HSE06 on r2SCAN geometries predicts that an O atom (bonded to 2 In and 2 Zn; 2.75 Å from the defect) at an O vacancy holding two H (charge 0; as two H on metals; the missing O was bonded to 3 In and 1 Zn; nearest metals In at 2.1 Å, In at 2.3 Å, Zn at 2.3 Å, In at 2.4 Å and Zn at 2.9 Å) in amorphous InGaZnO<sub>4</sub> (remark: such values missed their lab check; a learned potential made the glass; includes a lasting rearrangement of the glass) has a ¹⁷O NMR quadrupolar coupling parameter C_Q of -4.23 MHz.
HSE06 gives a Si atom occupying an O lattice site (SiO) in bixbyite indium(III) oxide (remark: may be too deep; an unsure finite-size correction; a charge may not be stable; the host's gap may be too narrow; a less sure level) a (+6/+5) thermodynamic transition level above the valence band edge of 1.72 eV and a (+6/+5) thermodynamic transition level below the conduction band edge of 0.88 eV.
RPBE//rev-vdW-DF2 gives an adlayer of tmm on Ru(0001) (1.02 nm² cell, tmm: trimethylenemethane) (remark: a forced packing, past saturation; lies above a mixture of thinner and denser layers in rev-vdW-DF2) an average formation energy per adsorbate at a coverage of 4.9 nm⁻², relative to gas-phase CH<sub>4</sub> and H<sub>2</sub> of 5.64 eV.
RPBE + dilute-defect thermodynamics predicts that a Nb antisite on the Al site (NbAl) in niobium trialuminide (Al<sub>3</sub>Nb) [I4/mmm] (the 2b Al site, D022 structure) (remark: not checked against measurements) has an effective E<sub>f</sub> of the defect in stoichiometric material at low T of 1.63 eV.
B3LYP-D4/C-PCM predicts that the first transition state in the aqueous cleavage of the Si-As bond of Si(OH)3-AsH2 (a cluster model of arsenic-doped silicon) by HF2⁻ (3 further explicit waters, etchant at 1 mol/L, associative path; at this point: Si-F forms) has a Si–As_LG distance (LG: leaving group) of 2.364 Å, a magnitude of the unstable-mode frequency of 134 cm^-1, a length of the forming Si–F bond of 2.418 Å and a bond angle between the attacking and departing groups of 82 deg.
r2SCAN predicts that an isolated [111] wire in vacuum, 1.58 nm in diameter, of aluminum (Al) [Fm-3m] (85 atoms per repeat) has a density of states at the Fermi level of 0.418 states/(eV atom).
r2SCAN+rVV10//rev-vdW-DF2 gives HCl adsorbed on Mo(110) with an Cl precoverage of 8.9 nm⁻² (1.12 nm² cell) (remark: the same calculation in rev-vdW-DF2 missed its lab check on clean surfaces) a ΔE<sub>ads</sub> (negative for stable adsorption) of -0.21 eV.
ωB97M-V with measured sublimation enthalpies gives the reaction Rh(hfac)(CO)2(g) + 1/2 Al(CH3)3(g) → Rh(s) + 1/2 Al(hfac)(CH3)2(g) + 1/2 Hhfac(g) + 1/4 C2H4(g) + 2 CO(g) (Hhfac: hexafluoroacetylacetone (enol), hfac: hexafluoroacetylacetonate) (remark: this method missed its lab check) an enthalpy change of the reaction at 298 K of -0.68 eV.